Calculated properties

We ran r2SCAN+rVV10 on the reaction Mo(C6H6)2 → C12H11Mo* + H* (by C-H scission) at a full inhibitor layer of acetylacetone (enol) (bound by Hacac → C5H7O2* + ½ H2; 3.3 per nm²) on bare Mo(110) (1.54 nm² cell) (remark: not checked against measurements; a spectator ligand has slipped on or left its metal; a structure isn't fully relaxed) and found that its transition-state energy (relative to the separated reactants) is 2.69 eV, its shift of the transition-state energy by the inhibitor (inhibited less uninhibited surface, each at its best site) is 6.04 eV and its reaction energy (from the separated reactants to the adsorbed products) is 1.96 eV.

When the reaction RuCpEt(CO)2 → Ru(C5H5)Et(CO)* + CO (RuCpEt(CO)2 = dicarbonyl(cyclopentadienyl)(ethyl)ruthenium) at a full inhibitor layer of acetic acid (bound by AcOH + OH* → C2H3O2* + H2O; 0.7 per nm²) on SiOCH, modeled as methylated amorphous SiO₂ with 2.8 Si-CH₃ and 1.4 OH per nm² (in-plane cell area 1.45 nm²) is calculated with r2SCAN+rVV10 (remark: not checked against measurements; from a constrained structure, not a true saddle; one patch of a glass that a learned potential made; the slab may have a lower form), the transition-state energy (relative to the separated reactants) is 1.68 eV, the activation barrier (from the adsorbed state) is 2.28 eV and the shift of the transition-state energy by the inhibitor (inhibited less uninhibited surface, each at its best site) is 0.32 eV.

We ran rev-vdW-DF2 on r2SCAN+rVV10 geometries on the reaction Ta-O + H2 → Ta-H + H-O of one molecule with one Ta-O bond in glassy Ta₂O₅ (one representative bond, d(Ta–O) = 2.05 Å, forming ∠Ta–O–Ta = 108° and 124°, attacked Ta bound to 6 O, leaving O to 3 Ta) (remark: barely checked against measurements; a learned potential made the glass; probably about 0.2 eV too low, to judge by coupled cluster on molecules; the search is unsure in glasses with a metal; reducing the cations instead may be far more favourable; the attacked bond doesn't fully break; a higher saddle may lie on the way) and found that its transition-state energy (relative to the free gas and the empty glass) is 1.93 eV and its activation barrier (from the molecule's lowest state beside the bond) is 1.33 eV.

When the reaction N-H* + RuCpEt(CO)2 → N-RuEt(CO)2* + CpH (RuCpEt(CO)2 = dicarbonyl(cyclopentadienyl)(ethyl)ruthenium) at a full inhibitor layer of acetic acid (bound by AcOH + NH2* → C2H3O2* + NH3; 4.3 per nm²) on amorphous Si₃N₄ surface with 4.3 NH₂ nm⁻² and 4.3 NH nm⁻² (in-plane cell area 1.16 nm²) is calculated with r2SCAN+rVV10 (remark: not checked against measurements; its edge-sharing tetrahedra may be unusually reactive; one patch of a glass that a learned potential made; the slab has a lower form), the transition-state energy (relative to the separated reactants) is 1.97 eV, the activation barrier (from the adsorbed state) is 2.81 eV, the shift of the transition-state energy by the inhibitor (inhibited less uninhibited surface, each at its best site) is 1.10 eV, the reaction energy (from the separated reactants to the adsorbed products) is 1.14 eV and the reaction energy (from the separated reactants to the separated products) is 1.57 eV.

When the reaction B-O + HF → B-F + H-O of one molecule with one B-O bond in Si₂₈B₆P₄O₇₅ model of BPSG with three B and two P for every 14 Si (3-bond average, typical sites) is calculated with r2SCAN on r2SCAN+rVV10 geometries (remark: barely checked against measurements; the glass is a bond-switching model; probably about 0.2 eV too low, to judge by coupled cluster on molecules; at some sites the attacked bond doesn't fully break), the transition-state energy (relative to the free gas and the empty glass) is 0.95 eV and the activation barrier (from the molecule's lowest state beside the bond) is 1.36 eV.

When the reaction Hf(NMe2)4 → Hf(NMe2)3* + NMe2* (Hf(NMe2)4 = tetrakis(dimethylamido)hafnium) at a full inhibitor layer of 3-hexyne (bound by hexyne → C6H9* + ½ H2; 2.7 per nm²), less one molecule per cell, on bare Cu(111) (1.48 nm² cell) is calculated with r2SCAN+rVV10 (remark: not checked against measurements; an unconfirmed saddle; the inhibitors move aside, over an unknown barrier), the transition-state energy (relative to the separated reactants) is 0.55 eV and the activation barrier (from the adsorbed state) is 1.48 eV.

When the reaction Si-CH3 + HBr → Si-Br + CH4 of one molecule with one Si-CH3 bond in hydrogenated amorphous silicon carbonitride (a-SiCN:H, 39 at.% H, Si₃₆N₂₂C₂₈H₅₄ cell) (for cleavage of one typical 1.87 Å bond between the attacked Si center with 1 H and 3 C ligands and a leaving C connected to 3 H and 1 Si at 105, 113 and 114 degrees to that bond) is calculated with r2SCAN on r2SCAN+rVV10 geometries (remark: barely checked against measurements; the glass is a bond-switching model; probably about 0.2 eV too low, to judge by coupled cluster on molecules; a higher saddle may lie on the way), the transition-state energy (relative to the free gas and the empty glass) is 1.27 eV and the activation barrier (from the molecule's lowest state beside the bond) is 1.11 eV.

We ran rev-vdW-DF2//r2SCAN+rVV10 on the reaction O-[C3H7Cl2Si]* + MoCl5 → O-MoCl4* + [C3H7Cl2Si]Cl at a full inhibitor layer of trichloro(propyl)silane (bound by Si(nPr)Cl3 + H* → SiC3H7Cl2* + HCl; 2.7 per nm²) on amorphous Al2O3 with 7.2 OH per nm² (1.11 nm² cell) (remark: not checked against measurements; one patch of a glass that a learned potential made; the slab has a lower form) and found that its transition-state energy (relative to the separated reactants) is 0.90 eV, its activation barrier (from the adsorbed state) is 1.61 eV, its reaction energy (from the separated reactants to the adsorbed products) is -0.04 eV and its reaction energy (from the separated reactants to the separated products) is -0.03 eV.

We ran optB88-vdW//r2SCAN+rVV10 on the reaction HfCl4 → HfCl4* (between the inhibitors) at a full inhibitor layer of 3-hexyne (bound by hexyne + H* → C6H11*; 2.7 per nm²) on amorphous TiO2 with 4.1 OH per nm² (1.46 nm² cell) (remark: not checked against measurements; a lower path may exist; one patch of a glass that a learned potential made; the top may be a constrained point on the way into the layer) and found that its transition-state energy (relative to the separated reactants) is -0.30 eV and its activation barrier (from the adsorbed state) is 1.53 eV.

When the reaction AlMe3 → C3H8Al* + H* (by C-H scission; AlMe3 = trimethylaluminium) at a full inhibitor layer of bis(dimethylamino)dimethylsilane (bound by SiMe2(NMe2)2 → SiC4H12N* + C2H6N*; 1.3 per nm²) on bare W(110) slab (in-plane cell area 1.48 nm²) is calculated with r2SCAN+rVV10 (remark: not checked against measurements; a higher saddle may lie on the way; from a constrained structure, not a true saddle; the top may be a constrained point on the way into the layer), the transition-state energy (relative to the separated reactants) is 0.09 eV and the shift of the transition-state energy by the inhibitor (inhibited less uninhibited surface, each at its best site) is 1.91 eV.

When the reaction RuCp2 → C10H9Ru* + H* (by C-H scission; RuCp2 = bis(cyclopentadienyl)ruthenium) at a full inhibitor layer of ethanol (bound by EtOH → C2H5O* + ½ H2; 5.7 per nm²) on bare Ru(0001) slab (in-plane cell area 1.57 nm²) is calculated with optB88-vdW//r2SCAN+rVV10 (remark: not checked against measurements; an unconfirmed saddle; the inhibitors move aside, over an unknown barrier), the transition-state energy (relative to the separated reactants) is 0.85 eV and the shift of the transition-state energy by the inhibitor (inhibited less uninhibited surface, each at its best site) is 2.41 eV.

When the reaction Si-CH3 + HCl → Si-Cl + CH4 of one molecule with one Si-CH3 bond in amorphous hydrogenated silicon carbide (a-SiC:H) containing 42 at.% hydrogen (Si₄₀C₄₄H₆₀ model) (3-bond average, typical sites) is calculated with r2SCAN+rVV10 (remark: barely checked against measurements; the glass is a bond-switching model; probably about 0.2 eV too low, to judge by coupled cluster on molecules; at some sites a higher saddle may lie on the way), the transition-state energy (relative to the free gas and the empty glass) is 1.37 eV and the activation barrier (from the molecule's lowest state beside the bond) is 1.22 eV.